Calculated properties

Task: estimate the HSE06 hybrid DFT result for Ag substituting for Pd (8-fold site) in Mg3Pd4Al2 (space group P-3m1) (1 in 16).
Answer: substitutional energy 1.66 eV

Task: estimate the DFT-LDA result for substitutional Ge on the Sb site (GeSb) in tetradymite-type Sb2SeTe2 (space group R-3m, no. 166) (1 in 14) (remark: doubtful: it includes the strain energy of another functional's geometry).
Answer: substitutional energy 0.32 eV